Calculated properties

## Ag₈Sn intermetallic (I4/mmm, no. 139)
DFT (PBEsol) results
bulk modulus: 111 GPa

## TiTaAl₄ intermetallic (Cmcm, no. 63)
DFT (PBEsol) results
bulk modulus: 130 GPa